Within SCAN, Heusler TiPd2Sn (Fm-3m) (remark: doubtful: it includes the strain energy of another functional's geometry) is found to have a formation energy of -0.66 eV/atom.

Mg4Cu4As3P (I4mm) was studied in DFT-LDA (remark: doubtful: it includes the strain energy of another functional's geometry), where its formation energy equals -0.38 eV/atom.

Within r2SCAN meta-GGA, Hg2Be4S3Se3 (P3m1) is found to have a formation energy of -0.69 eV/atom.

Within SevenNet-0 (machine-learned potential), Zr2NbSb (Ama2) is found to have a formation energy of -0.33 eV/atom.

Within r2SCAN meta-GGA, Cs2LiAlCl6 (Fm-3m) is found to have a formation energy of -2.09 eV/atom.

MoPd (Pmma) was studied in r2SCAN meta-GGA, where its formation energy equals 0.01 eV/atom.

Within MS1, BaLaHf2O5 (P4/mmm) (remark: doubtful: it includes the strain energy of another functional's geometry) is found to have a formation energy of -3.17 eV/atom.

Within PBEsol+D3(BJ), MgCd2Zn3Te6 (P3m1) is found to have a formation energy of -0.25 eV/atom.

Within optPBE-vdW, Mg3CdO4 (Imm2) is found to have a formation energy of -2.43 eV/atom.

Within GGA-PBEsol, MgZn4Se2STe2 (Cm) is found to have a formation energy of -0.67 eV/atom.

Within DFT-LDA, Al2SeSCl2 (P-1) is found to have a formation energy of -1.35 eV/atom.

Within GGA-PBEsol, TiPdAu (I4mm) is found to have a formation energy of -0.63 eV/atom.

Within HSE06 hybrid DFT, Ca2VO3 (C2/m) is found to have a formation energy of -2.81 eV/atom.

Ca4RuIrRh2N4 (Fmmm) was studied in r2SCAN+SOC, where its formation energy equals -0.68 eV/atom.

Within MS-B86bl, GaTaO4 (F-43m) is found to have a formation energy of -2.29 eV/atom.

Within r2SCAN meta-GGA, Au2AgNiIn2 (P-4m2) is found to have a formation energy of 0.00 eV/atom.

Within r2SCAN meta-GGA, Al6P2AsSb3 (P3m1) is found to have a formation energy of -0.41 eV/atom.

GaSbTa2O8 (P2) was studied in GGA-PBEsol, where its formation energy equals -2.31 eV/atom.

Within AM05, TaTi2W3C3 (P3m1) (remark: doubtful: it includes the strain energy of another functional's geometry) is found to have a formation energy of -0.46 eV/atom.

Cs2K2CdP2 (R-3m) was studied in PBEsol+D3(BJ) (remark: doubtful: it includes the strain energy of another functional's geometry), where its formation energy equals -0.32 eV/atom.

AlB2-type NbB2 (P6/mmm) was studied in PET-OMat-S (machine-learned potential), where its formation energy equals -0.69 eV/atom. Measurements on it find a formation enthalpy of -251.2 kJ/mol (298 K).

Mo3Ir (Pm-3n) was studied in GGA-PBEsol, where its formation energy equals -0.10 eV/atom.

In2SbAlAs4 (R3m) was studied in HSE06 hybrid DFT, where its formation energy equals -0.15 eV/atom.

Cs2Rb2AuIBr2 (Cmmm) was studied in r2SCAN+D3(BJ), where its formation energy equals -1.60 eV/atom.

Within GGA-PBEsol, LuMn2Si2 (I4/mmm) is found to have a formation energy of -0.65 eV/atom.

Within r2SCAN+D3(BJ), Hf4Se3S5 (P3m1) is found to have a formation energy of -1.76 eV/atom.

Within SevenNet-0 (machine-learned potential), MgHg4Se2Te3 (I-4m2) is found to have a formation energy of -0.38 eV/atom.

Ca4Se2BrCl3 (Cm) was studied in PET-OMAD-S+D3(BJ) (machine-learned potential), where its formation energy equals -2.34 eV/atom.

Within GGA-PBEsol, Ca2AgO6I (R3) is found to have a formation energy of -1.57 eV/atom.

Within GGA-PBEsol, CaIn2Se4 (I422) is found to have a formation energy of -0.88 eV/atom.

In4SnO8 (C2/m) was studied in HSE06 hybrid DFT, where its formation energy equals -1.57 eV/atom.

Mg2ZnO3 (Cc) was studied in GGA-PBEsol, where its formation energy equals -2.24 eV/atom.